InGaZnO₄ quenched into the amorphous state at 270 K ps⁻¹, O atom (bonded to 1 In and 2 Ga; 2.48 Å from the defect) at interstitial H (charge -1; as a hydroxyl; nearest metals Ga at 2.5 Å, Ga at 2.6 Å, Zn at 2.6 Å, Ga at 2.8 Å and Zn at 2.9 Å) by r²SCAN (remark: not checked against measurements; a learned potential made the glass; it may ionize in a larger cell; metals trap two of the electrons, and in HSE06 such forms are almost never as stable as charge +1; without the cell's charged background, about 0.2 eV higher per unit of positive charge; with the core hole its sign may differ) -> initial-state O 1s binding energy relative to the average for oxygen in the defect-free film 0.28 eV, O 1s BE shift (initial state only, same atom, defective minus pristine) 0.21 eV